A two-dimensional (2D) nanosheet of Ga1 Te1 was studied in LDA, where its mean 2D Young's modulus equals 62.26 N/m.